DFT results

ωB97X-D3(BJ) run on vapor-phase ligand metathesis of W(CH3)2F4 with Al(CH3)3 giving W(CH3)3F3 and Al(CH3)2F finished: W-F distance (reacting bond in the first reactant) = 1.88 Å, W-F Mayer bond order (reacting bond in the first reactant) = 1.00, Hirshfeld charge on the W in the first reactant = 0.84 e, Al-C distance (reacting bond in the second reactant) = 1.96 Å, Al-C Mayer bond order (reacting bond in the second reactant) = 1.05, Hirshfeld charge on the Al in the second reactant = 0.59 e
ωB97X-D3(BJ) run on gas-phase silylation reaction WOF4 + SiHCl3 → WO(SiCl3)F3 + HF finished: W-F distance (reacting bond in the first reactant) = 1.85 Å, W-F Mayer bond order (reacting bond in the first reactant) = 1.02, Hirshfeld charge on the W in the first reactant = 1.01 e, H-Si distance (reacting bond in the second reactant) = 1.47 Å, H-Si Mayer bond order (reacting bond in the second reactant) = 0.94
ωB97X-D3(BJ) run on product complex for the gas-phase ligand-exchange reaction WH3F3 + AlH3 → WH4F2 + AlH2F, calculated as a singlet finished: W-F distance (bond that the reaction breaks) = 3.93 Å, W-F Mayer bond order (bond that the reaction breaks) = 0.00, Al-H distance (bond that the reaction breaks) = 2.60 Å, Al-H Mayer bond order (bond that the reaction breaks) = 0.03, W-H distance (bond that the reaction forms) = 1.69 Å, W-H Mayer bond order (bond that the reaction forms) = 0.91
ωB97X-V run on the transition state of the gas-phase ligand exchange WH3(O)F + SiH4 → WH4(O) + SiH3F, singlet path finished: W-F distance (breaking bond) = 2.10 Å, W-F Mayer bond order (breaking bond) = 0.39, Si-H distance (breaking bond) = 1.74 Å, Si-H Mayer bond order (breaking bond) = 0.45, W-H distance (forming bond) = 1.83 Å, W-H Mayer bond order (forming bond) = 0.49